| crystal | space group | method | result |
|---|---|---|---|
| RuSi<sub>2</sub>Y<sub>5</sub> | #55 | DFT-r2SCAN | Y 4d projected DOS at the Fermi level (states/eV per Y atom) 0.82; Ru 4d projected DOS at the Fermi level (states/eV per Ru atom) 0.22; Si 3p projected DOS at the Fermi level (states/eV per Si atom) 0.23 |
| Cu<sub>2</sub>RhSe<sub>4</sub> | #10 | DFT-r2SCAN | Cu 3d projected DOS at the Fermi level (states/eV per Cu atom) 0.41; Rh 4d projected DOS at the Fermi level (states/eV per Rh atom) 0.37; Se 4p projected DOS at the Fermi level (states/eV per Se atom) 0.50 |